Computed values

formula; case; theory; remark; high-frequency dielectric constant perpendicular to the c axis; electronic contribution-only relative permittivity ε_∞,33, 3 ∥ c
w-ZnO:Cd with Cd at 8.33% of cation sites; (0001) film at +3% biaxial strain, one quasi-random Zn44Cd4O48 cell; GGA-PBEsol; "the same calculation in r2SCAN+rVV10 missed its lab check; the gap is narrow, which makes responses unsure"; 5.72; 5.58